Calculated properties

Crystal  Space group  Functional  Bulk elastic modulus [GPa]
Ru2B  #194  r2SCAN  319
PtSnO4  P21212  r2SCAN  201
Ca3LaIr  P4/mmm  PBEsol  32
CaPr2YZn2  P21/m  r2SCAN  40
LiSbO2  #15  r2SCAN  25
TiPdPb  #120  r2SCAN  107
Ti5NbSb2  P-4m2  r²SCAN+rVV10  132
Al3Ti8O16  #115  r2SCAN  175
Pb3SbTe2  #71  r²SCAN+rVV10  45
In4GeTe5  #87  r²SCAN+rVV10  50
Mg2Zn3(Br3)2(OH)8  #2  r²SCAN+rVV10  30
Pd3Au2Cd  #12  r2SCAN  153